Calculated properties

[DFT (r2SCAN)] Nb₂Si₃C₅ (#156), boron-on-carbon substitution (site 3 of 5), 1 in 20: near-Fermi-level density of states (DOS, window half-width ≈ 0.4 eV) = 0.319 states/eV per atom
[DFT (PBEsol)] CoPd₂Pt (#160): near-Fermi-level density of states (DOS, window half-width ≈ 0.4 eV) = 1.198 states/eV per atom, degree of spin polarisation around EF = -36.81 %, largest single-site spin moment (m_max) = 1.996 μB
[DFT (r2SCAN)] LaPd8Ni4 (I4/mmm), neutral Ni vacancy, 26-atom cell: near-Fermi-level density of states (DOS, window half-width ≈ 0.4 eV) = 0.825 states/eV per atom, degree of spin polarisation around EF = -55.85 %, total spin moment per cell = 8.886 μB, largest single-site spin moment (m_max) = 1.040 μB
[HSE03] LaAuSi (P63/mmc), neutral La interstitial, 24-atom cell: near-Fermi-level density of states (DOS, window half-width ≈ 0.4 eV) = 0.405 states/eV per atom
[DFT (LDA)] Pt5Se6Te4 (P-3m1): near-Fermi-level density of states (DOS, window half-width ≈ 0.4 eV) = 0.368 states/eV per atom
[hybrid DFT (HSE06)] Zr₄N (#221), neutral missing nitrogen atom, 40-atom cell: near-Fermi-level density of states (DOS, window half-width ≈ 0.4 eV) = 0.721 states/eV per atom
[HISS] Mn₂Ga₂Ge (#164): near-Fermi-level density of states (DOS, window half-width ≈ 0.4 eV) = 0.338 states/eV per atom, degree of spin polarisation around EF = -14.78 %, largest single-site spin moment (m_max) = 3.871 μB
[r2SCAN+SOC] LaPdGaN (#129), neutral gallium antisite on the palladium site, 32-atom cell: near-Fermi-level density of states (DOS, window half-width ≈ 0.4 eV) = 0.317 states/eV per atom
[r2SCAN+SOC] CaLaIrZn (#5): near-Fermi-level density of states (DOS, window half-width ≈ 0.4 eV) = 0.625 states/eV per atom
[SG4] Ni₇GaAs₂ (#139), phosphorus-on-arsenic substitution, 1 in 10: near-Fermi-level density of states (DOS, window half-width ≈ 0.4 eV) = 0.588 states/eV per atom
[N12] Ba₂MgPd₄Sb₃ (#115), neutral boron interstitial, 30-atom cell: near-Fermi-level density of states (DOS, window half-width ≈ 0.4 eV) = 0.433 states/eV per atom
[TM] Sr3Ca5 (Cmmm): near-Fermi-level density of states (DOS, window half-width ≈ 0.4 eV) = 1.222 states/eV per atom
[DFT (r2SCAN)] Sc₂SbSe (#12): near-Fermi-level density of states (DOS, window half-width ≈ 0.4 eV) = 0.485 states/eV per atom, VRH shear modulus G = 46.57 GPa, aggregate Young's modulus Y (VRH) = 116.0 GPa, VRH Poisson's ratio = 0.246, isotropic aggregate VP = 5.116 km s⁻¹, speed of sound (shear waves, polycrystal) = 2.970 km s⁻¹
[hybrid DFT (HSE06)] Hf₆Ir₅Rh (#2): near-Fermi-level density of states (DOS, window half-width ≈ 0.4 eV) = 0.356 states/eV per atom
[PBEsol+SOC] Co₄Ga (#87): near-Fermi-level density of states (DOS, window half-width ≈ 0.4 eV) = 1.251 states/eV per atom, largest single-site spin moment (m_max) = 1.319 μB, maximum absolute m_orb over all atomic sites = 0.067 μB
[DFT (PBEsol)] Co₄ZnSi₃ (#146), neutral missing silicon atom, 32-atom cell: near-Fermi-level density of states (DOS, window half-width ≈ 0.4 eV) = 0.858 states/eV per atom, degree of spin polarisation around EF = -4.07 %, largest single-site spin moment (m_max) = 0.523 μB
[GAM] Sc₅Bi₂Sb₂Te (#12): near-Fermi-level density of states (DOS, window half-width ≈ 0.4 eV) = 0.363 states/eV per atom
[DFT (PBEsol)] HfPd₂Cu (#123): near-Fermi-level density of states (DOS, window half-width ≈ 0.4 eV) = 0.319 states/eV per atom
[SCAN] MgMnNi₂N (#123): near-Fermi-level density of states (DOS, window half-width ≈ 0.4 eV) = 0.569 states/eV per atom, degree of spin polarisation around EF = -21.14 %, largest single-site spin moment (m_max) = 3.449 μB
[r2SCAN+rVV10] TiCo₂Se₃ (#11): near-Fermi-level density of states (DOS, window half-width ≈ 0.4 eV) = 0.395 states/eV per atom, degree of spin polarisation around EF = -66.59 %, largest single-site spin moment (m_max) = 1.860 μB
[r2SCAN+D4+SOC] BaIn₄Ga₃ (#123), neutral gallium antisite on the indium site, 32-atom cell: near-Fermi-level density of states (DOS, window half-width ≈ 0.4 eV) = 0.308 states/eV per atom
[DFT (PBEsol)] Rh2Al5 (P63/mmc), Ge substituting for Al (next to 6 Al and 6 Rh), 1 in 20: near-Fermi-level density of states (DOS, window half-width ≈ 0.4 eV) = 0.232 states/eV per atom
[hybrid DFT (HSE06)] NbCo4Ag (F-43m) (remark: doubtful: the run may have ended in a false, metastable or unconverged electronic or spin state): near-Fermi-level density of states (DOS, window half-width ≈ 0.4 eV) = 0.565 states/eV per atom, degree of spin polarisation around EF = -46.22 %, largest single-site spin moment (m_max) = 2.006 μB
[DFT (r2SCAN)] Nb₃In (#123), tin-on-indium substitution, 1 in 8: near-Fermi-level density of states (DOS, window half-width ≈ 0.4 eV) = 0.624 states/eV per atom